Calculated properties

Crystal & System & Functional & Remark & Result \\
\hline
amorphous Ga-Zn-O with Ga:Zn = 2:1 & O atom (bonded to 2 Ga and 1 Zn; to 2 Ga and 2 Zn without the defect; 2.94 Å from the defect) at an O vacancy (charge +2; the missing O was bonded to 3 Ga; nearest metals Ga at 2.5 Å, Ga at 3.3 Å, Zn at 3.3 Å, Zn at 3.4 Å and Ga at 3.5 Å) & HSE06 on r2SCAN geometries & such values missed their lab check; a learned potential made the glass; includes a lasting rearrangement of the glass & quadrupole coupling C_Q of ¹⁷O 4.25 MHz \\
amorphous phase of In-Ga-Zn-O with 3:1:1 cation stoichiometry & O atom (bonded to 3 In at 1.99 to 2.13 Å), pristine structure from quench run 6 & HSE06 on r2SCAN geometries & such values missed their lab check; a learned potential made the glass; the sign means little, as η is near 1 & quadrupole coupling C_Q of ¹⁷O 4.93 MHz \\
amorphous In-Zn-O with In:Zn = 5:1 & O atom (bonded to 3 In and 1 Zn at 2.11 to 2.20 Å), pristine structure from quench run 4 & HSE06 on r2SCAN geometries & such values missed their lab check; a learned potential made the glass & quadrupole coupling C_Q of ¹⁷O 2.38 MHz \\
amorphous In-Ga-O with In:Ga = 2:1 & O atom (bonded to 2 In and 1 Ga; 3.02 Å from the defect) at an O vacancy holding one H (charge -1; as H on metal; the missing O was bonded to 2 In and 1 Ga; nearest metals In at 1.9 Å, In at 2.0 Å, Ga at 2.8 Å, In at 3.4 Å and In at 3.4 Å) & LAK on r2SCAN geometries & such values missed their lab check; a learned potential made the glass; it may ionize in a larger cell; metals trap two of the electrons, and in HSE06 such forms are almost never as stable as charge +1; includes a lasting rearrangement of the glass & quadrupole coupling C_Q of ¹⁷O 3.12 MHz \\
amorphous phase of In-Ga-Zn-O with 1:4:1 cation stoichiometry & O atom (bonded to 2 Ga and 1 Zn; 2.95 Å from the defect) at an O vacancy holding one H (charge +1; as H on metal; the missing O was bonded to 1 In, 1 Ga and 2 Zn; nearest metals Zn at 1.9 Å, Zn at 1.9 Å, In at 2.2 Å, Ga at 2.5 Å and Ga at 3.6 Å) & r²SCAN & such values missed their lab check; a learned potential made the glass & quadrupole coupling C_Q of ¹⁷O 3.79 MHz; field-gradient asymmetry η 0.74 \\
amorphous Ga-Zn oxide (Ga:Zn = 1:1) & O atom (bonded to 2 Ga and 1 Zn; 2.80 Å from the defect) at interstitial H (charge -1; as a hydroxyl; nearest metals Zn at 2.4 Å, Ga at 2.5 Å, Ga at 2.6 Å, Zn at 2.7 Å and Ga at 3.0 Å) & r²SCAN & such values missed their lab check; a learned potential made the glass; metals trap two of the electrons; includes a lasting rearrangement of the glass & quadrupole coupling C_Q of ¹⁷O -4.97 MHz; field-gradient asymmetry η 0.28 \\
amorphous In-Ga-O with In:Ga = 1:5 & O atom (bonded to 1 In and 2 Ga; 3.87 Å from the defect) at an O vacancy with two H 4.0 and 5.8 Å away (charge +2; as one H on metal and a hydroxyl; the missing O was bonded to 3 Ga; the metals nearest to the vacant site are Ga at 2.1 Å, Ga at 2.2 Å, Ga at 2.6 Å, Ga at 2.8 Å and Ga at 3.0 Å) & LAK on r2SCAN geometries & such values missed their lab check; a learned potential made the glass; includes a lasting rearrangement of the glass & quadrupole coupling C_Q of ¹⁷O 5.43 MHz \\
amorphous In-Ga-Zn oxide (In:Ga:Zn = 1:3:6) & O atom (bonded to 2 Ga and 1 Zn; 3.86 Å from the defect) at interstitial H (charge -1; as a hydroxyl; nearest metals Zn at 2.4 Å, In at 2.6 Å, Ga at 2.6 Å, Ga at 2.6 Å and Zn at 2.7 Å) & HSE06 on r2SCAN geometries & such values missed their lab check; a learned potential made the glass; metals trap two of the electrons, and in HSE06 such forms are almost never as stable as charge +1 & quadrupole coupling C_Q of ¹⁷O 5.45 MHz \\
amorphous In-Ga-O with In:Ga = 1:2 & O atom (bonded to 1 In and 2 Ga; 3.44 Å from the defect) at interstitial H (charge +1; as a hydroxyl; nearest metals Ga at 2.4 Å, Ga at 2.4 Å, Ga at 3.0 Å, Ga at 3.1 Å and In at 3.4 Å) & r²SCAN & such values missed their lab check; a learned potential made the glass & quadrupole coupling C_Q of ¹⁷O -5.12 MHz; field-gradient asymmetry η 0.68 \\
amorphous In-Ga oxide (In:Ga = 3:1) & O atom (bonded to 3 In; 3.55 Å from the defect) at an O vacancy (charge 0; the missing O was bonded to 4 In; nearest metals In at 1.7 Å, In at 2.2 Å, In at 2.4 Å, In at 2.8 Å and In at 3.3 Å) & r²SCAN & such values missed their lab check; a learned potential made the glass; it may ionize in a larger cell & quadrupole coupling C_Q of ¹⁷O 6.58 MHz; field-gradient asymmetry η 0.37 \\
amorphous In-Ga-Zn oxide (In:Ga:Zn = 3:2:1) & O atom (bonded to 2 In and 2 Ga; 3.07 Å from the defect) at an O vacancy (charge 0; the missing O was bonded to 1 In, 1 Ga and 1 Zn; nearest metals Zn at 1.6 Å, Ga at 1.6 Å, In at 2.2 Å, Ga at 3.2 Å and Ga at 3.7 Å) & LAK on r2SCAN geometries & such values missed their lab check; a learned potential made the glass & quadrupole coupling C_Q of ¹⁷O 2.52 MHz \\
amorphous Ga-Zn-O with Ga:Zn = 1:2 & O atom (bonded to 1 Ga and 2 Zn; 3.61 Å from the defect) at an O vacancy holding two H (charge +2; as one H on metal and a hydroxyl; the missing O was bonded to 4 Zn; nearest metals Zn at 1.8 Å, Zn at 1.9 Å, Zn at 2.1 Å, Zn at 2.4 Å and Zn at 3.4 Å) & r²SCAN & such values missed their lab check; a learned potential made the glass & quadrupole coupling C_Q of ¹⁷O 4.60 MHz; field-gradient asymmetry η 0.60 \\
amorphous phase of In-Ga-Zn-O with 2:1:2 cation stoichiometry & O atom (bonded to 3 In and 1 Ga at 2.00 to 2.40 Å), pristine structure from quench run 7 & HSE06 on r2SCAN geometries & such values missed their lab check; a learned potential made the glass & quadrupole coupling C_Q of ¹⁷O 2.33 MHz \\
amorphous In-Ga-O with In:Ga = 1:1 & O atom (bonded to 4 In; 3.24 Å from the defect) at an O vacancy with one H 2.5 Å away (charge -1; as H on metal; the missing O was bonded to 3 In; the metals nearest to the vacant site are In at 1.6 Å, In at 1.9 Å, In at 2.2 Å, Ga at 3.2 Å and In at 3.5 Å) & HSE06 on r2SCAN geometries & such values missed their lab check; a learned potential made the glass; metals trap two of the electrons, and in HSE06 such forms are almost never as stable as charge +1; the sign means little, as η is near 1 & quadrupole coupling C_Q of ¹⁷O -2.44 MHz \\
amorphous In-Zn oxide (In:Zn = 1:5) & O atom (bonded to 1 In and 3 Zn at 1.99 to 2.08 Å), defect-free, quenched sample 3 & r²SCAN & such values missed their lab check; a learned potential made the glass & quadrupole coupling C_Q of ¹⁷O -2.52 MHz; field-gradient asymmetry η 0.47 \\
amorphous In-Zn-O with In:Zn = 2:1 & O atom (bonded to 3 In and 1 Zn; 2.86 Å from the defect) at an O vacancy holding one H (charge -1; as H on metal; the missing O was bonded to 3 In and 1 Zn; nearest metals In at 1.9 Å, In at 2.1 Å, In at 2.6 Å, Zn at 2.7 Å and In at 2.9 Å) & r²SCAN & such values missed their lab check; a learned potential made the glass; it may ionize in a larger cell; metals trap two of the electrons, and in HSE06 such forms are almost never as stable as charge +1 & quadrupole coupling C_Q of ¹⁷O -1.21 MHz; field-gradient asymmetry η 0.46 \\
amorphous phase of In-Ga-Zn-O with 2:3:1 cation stoichiometry & O atom (bonded to 1 In, 1 Ga and 1 Zn; 3.19 Å from the defect) at an O vacancy with one H 3.0 Å away (charge -1; as H on metal; the missing O was bonded to 2 Ga and 1 Zn; the metals nearest to the vacant site are Zn at 1.8 Å, In at 2.0 Å, In at 2.5 Å, Ga at 3.3 Å and Ga at 3.5 Å) & r²SCAN & such values missed their lab check; a learned potential made the glass; metals trap two of the electrons, and in HSE06 such forms are almost never as stable as charge +1; includes a lasting rearrangement of the glass & quadrupole coupling C_Q of ¹⁷O 5.30 MHz; field-gradient asymmetry η 0.32 \\
amorphous phase of In-Ga-Zn-O with 2:1:3 cation stoichiometry & O atom (bonded to 3 In and 1 Zn; 2.91 Å from the defect) at an O vacancy holding one H (charge +1; as H on metal; the missing O was bonded to 3 In; nearest metals In at 2.1 Å, In at 2.2 Å, In at 2.6 Å, Ga at 2.7 Å and Ga at 3.2 Å) & HSE06 on r2SCAN geometries & such values missed their lab check; a learned potential made the glass & quadrupole coupling C_Q of ¹⁷O 2.41 MHz \\
amorphous In-Zn-O with In:Zn = 1:2 & O atom (bonded to 1 In and 3 Zn at 1.91 to 2.12 Å) (the lower in coupling of 2 such), pristine structure from quench run 7 & r²SCAN & such values missed their lab check; a learned potential made the glass & quadrupole coupling C_Q of ¹⁷O 2.90 MHz; field-gradient asymmetry η 0.64 \\
amorphous Ga-Zn-O with Ga:Zn = 5:1 & O atom (bonded to 3 Ga; 2.77 Å from the defect) at an O vacancy holding one H (charge -1; as H on metal; the missing O was bonded to 3 Ga and 1 Zn; nearest metals Ga at 1.6 Å, Ga at 1.7 Å, Ga at 2.3 Å, Zn at 2.6 Å and Ga at 3.4 Å) & LAK on r2SCAN geometries & such values missed their lab check; a learned potential made the glass; metals trap two of the electrons & quadrupole coupling C_Q of ¹⁷O 5.79 MHz \\
amorphous InGaZnO4 with a low mass density of 5.53 g cm⁻³ & O atom (bonded to 1 In, 1 Ga and 1 Zn; 2.85 Å from the defect) at an O vacancy with one H 2.6 Å away (charge -1; as H on metal; the missing O was bonded to 2 In and 1 Zn; the metals nearest to the vacant site are In at 1.5 Å, In at 1.9 Å, Zn at 3.3 Å, Zn at 3.4 Å and Zn at 3.5 Å) & r²SCAN & such values missed their lab check; a learned potential made the glass; the structure isn't a minimum in HSE06; metals trap two of the electrons, and in HSE06 such forms are almost never as stable as charge +1 & quadrupole coupling C_Q of ¹⁷O 5.02 MHz; field-gradient asymmetry η 0.43 \\
Ga2O3 with an amorphous structure & O atom (bonded to 3 Ga; 3.96 Å from the defect) at an O vacancy holding one H (charge +1; as H on metal; the missing O was bonded to 3 Ga; nearest metals Ga at 1.9 Å, Ga at 1.9 Å, Ga at 2.2 Å, Ga at 3.2 Å and Ga at 3.4 Å) & HSE06 on r2SCAN geometries & such values missed their lab check; a learned potential made the glass & quadrupole coupling C_Q of ¹⁷O 5.74 MHz \\
amorphous In-Zn-O with In:Zn = 1:3 & O atom (bonded to 3 In and 1 Zn; 3.23 Å from the defect) at an O vacancy holding one H (charge +1; as H on metal; the missing O was bonded to 1 In and 3 Zn; nearest metals Zn at 1.8 Å, Zn at 2.0 Å, In at 2.4 Å, Zn at 2.5 Å and Zn at 3.0 Å) & r²SCAN & such values missed their lab check; a learned potential made the glass; the sign means little, as η is near 1 & quadrupole coupling C_Q of ¹⁷O -1.89 MHz; field-gradient asymmetry η 0.97 \\
amorphous phase of In-Ga-Zn-O with 10:1:1 cation stoichiometry & O atom (bonded to 3 In and 1 Ga; 2.98 Å from the defect) at interstitial H (charge +1; as a hydroxyl; nearest metals Zn at 2.5 Å, In at 2.7 Å, In at 2.8 Å, In at 2.8 Å and In at 3.4 Å) & HSE06 on r2SCAN geometries & such values missed their lab check; a learned potential made the glass & quadrupole coupling C_Q of ¹⁷O -2.60 MHz \\
amorphous phase of In-Ga-Zn-O with 1:2:1 cation stoichiometry & O atom (neighbours Ga at 1.84 Å (which has 4 O), Ga at 1.85 Å (4 O), Ga at 2.03 Å (5 O); 2.85 Å from the defect) at interstitial H (charge -1; as H on metal; nearest metals Ga at 1.5 Å, Ga at 2.6 Å, Ga at 2.8 Å, Ga at 3.4 Å and Zn at 3.4 Å) & HSE06 on r2SCAN geometries & such values missed their lab check; a learned potential made the glass; usually not the lowest form at this charge; includes a lasting rearrangement of the glass & quadrupole coupling C_Q of ¹⁷O 6.78 MHz; field-gradient asymmetry η 0.35 \\
amorphous phase of In-Ga-Zn-O with 4:1:1 cation stoichiometry & O atom (bonded to 3 In at 2.06 to 2.10 Å), pristine structure from quench run 6 & HSE06 on r2SCAN geometries & such values missed their lab check; a learned potential made the glass & quadrupole coupling C_Q of ¹⁷O 5.24 MHz \\
amorphous Ga-Zn-O with Ga:Zn = 1:5 & O atom (neighbours Ga at 1.91 Å (which has 3 O), Zn at 2.00 Å (4 O), Zn at 2.00 Å (4 O), Zn at 2.17 Å (4 O); 2.48 Å from the defect) at an O vacancy (charge 0; the missing O was bonded to 1 Ga and 3 Zn; nearest metals Ga at 1.4 Å, Zn at 1.7 Å, Zn at 2.0 Å, Zn at 2.3 Å and Zn at 3.4 Å) & r²SCAN & such values missed their lab check; a learned potential made the glass & quadrupole coupling C_Q of ¹⁷O -3.23 MHz; field-gradient asymmetry η 0.69 \\